Within r²SCAN, cubic SrTiO3 [Pm-3m] (at 4.5 GPa) is found to have a K_0 of 209 GPa. As measured, SrTiO3 (cubic perovskite, Pm-3m) at ambient pressure has a bulk modulus of 173.3 GPa.

Within vdW-DF-cx, sulfur (S) [Cmmm] is found to have a K_0 of 92 GPa. Measurements on S (Fddd) find a bulk modulus of 7.8 GPa (298 K).

Within GGA-PBEsol, AlB2N3 [Cmc2_1] is found to have a K_0 of 292 GPa.

BaLiTeF [P4/nmm] was studied in PET-MAD-S 1.6+D3(BJ) (machine-learned potential), where its K_0 equals 40 GPa.

Within EAM (force field), NiCu7 [Fm-3m] is found to have a K_0 of 143 GPa.

MoGaAs [I4mm] was studied in PET-OMAD-S (machine-learned potential), where its K_0 equals 157 GPa.

3R-ScAgO2 was studied in GGA-PBEsol, where its K_0 equals 137 GPa.

Within SevenNet-0 (machine-learned potential), Sr2TiBiO6 [P4/mmm] is found to have a K_0 of 137 GPa.